Q: What does ωB97M-V//ωB97X-D3(BJ) give for loss of neutral NH2 from V(NH2)3⁻ to form V(NH2)2⁻ in the gas phase (remark: not checked against measurements; a ground state's spin is unsure)?
A: The ΔE of dissociation at 0 K is 3.68 eV.

Q: What does ωB97M-V//ωB97X-D3(BJ) give for the gas-phase dissociation In(O)Me⁻ → InMe⁻ + O (remark: not checked against measurements)?
A: The ΔE of dissociation at 0 K is 3.98 eV.

Q: What does ωB97M-V//ωB97X-D3(BJ) give for the gas-phase dissociation GaMe2(OH)⁺ → GaMe(OH) + CH3⁺ (remark: not checked against measurements)?
A: The ΔE of dissociation at 0 K is 3.77 eV.

Task: estimate the ωB97M-V//ωB97X-D3(BJ) result for the gas-phase dissociation GeCl3(NEt2)⁺ → GeCl3 + NEt2⁺ (rearranged) (remark: not checked against measurements; the ion is at best metastable).
Answer: ΔE of dissociation at 0 K -0.13 eV